At the HSE06 level, substitutional N on an O site with added H near the amorphous Al2O3/amorphous InGaZn4O7 interface (2.2 Å into the amorphous InGaZn4O7 from interface 1) (remark: one site in one model; shallow levels aren't counted; the passivant doesn't stay bonded at the defect; includes a wider rearrangement of the stack; a more oxidized form may be more stable; its depth differs with its charge) shows a stable charge with the Fermi level at the VBM of amorphous InGaZn4O7 of 6 e and a stable charge with the Fermi level at the CBM of amorphous InGaZn4O7 of 0.00 e.